Calculated properties

rhombohedral In2Mg3Se6 (R3) by DFT-r2SCAN => electronic permittivity by r2SCAN 5.33
BaSn3O4 (P-62c) by DFT-r2SCAN => electronic permittivity by r2SCAN 5.50
tetragonal Ga2SnTe (I-42d) by DFT-r2SCAN => electronic permittivity by r2SCAN 16.24
NASICON-type As3NaO12Ti2 by DFT-r2SCAN => electronic permittivity by r2SCAN 3.66
Y2HfO5 (Cmcm) by DFT-r2SCAN => electronic permittivity by r2SCAN 3.57
rhombohedral Bi2Sb2Se3Te3 (R3m) by DFT-r2SCAN => electronic permittivity by r2SCAN 22.66
monoclinic LaO4Y (Cm) by DFT-r2SCAN => electronic permittivity by r2SCAN 4.04
orthorhombic Dy2S2Te (Immm) by DFT-r2SCAN => electronic permittivity by r2SCAN 6.20
beta-germanium disulfide by DFT-r2SCAN => electronic permittivity by r2SCAN 4.61
monoclinic HoO9Ta3 (P21/m) by DFT-r2SCAN => electronic permittivity by r2SCAN 4.87
half-Heusler LiMgSb by DFT-r2SCAN => electronic permittivity by r2SCAN 7.85
monoclinic Ca3Ga2N4 (C2/c) by DFT-r2SCAN => electronic permittivity by r2SCAN 5.68
monoclinic CdCu2S3SiTe (Cm) by DFT-r2SCAN => electronic permittivity by r2SCAN 7.75
tetragonal silver aluminum telluride (AgAlTe2) (I-42d) by DFT-r2SCAN => electronic permittivity by r2SCAN 7.53
rhombohedral Li7NbO6 (R3) by DFT-r2SCAN => electronic permittivity by r2SCAN 3.39
cubic As4Se8Si (F-43m) by DFT-r2SCAN => electronic permittivity by r2SCAN 13.03
Ca3Al2Si3O12 (Ia-3d) by DFT-r2SCAN => electronic permittivity by r2SCAN 3.05
Lu2Sn2O7 (Fd-3m) by DFT-r2SCAN => electronic permittivity by r2SCAN 4.06
monoclinic germanium arsenide by DFT-r2SCAN => electronic permittivity by r2SCAN 12.49
Al2SiTe (I-42d) by DFT-r2SCAN => electronic permittivity by r2SCAN 9.71
Ag2CdSiTe4 (I-4) by DFT-r2SCAN => electronic permittivity by r2SCAN 9.04
monoclinic tristrontium magnesium disilicate (Sr3MgSi2O8) (C2/c) by DFT-r2SCAN => electronic permittivity by r2SCAN 3.04
scheelite-type ScVO4 (I41/a) by DFT-r2SCAN => electronic permittivity by r2SCAN 5.55
Ag2HgSiTeS3 (Cm) by DFT-r2SCAN => electronic permittivity by r2SCAN 7.83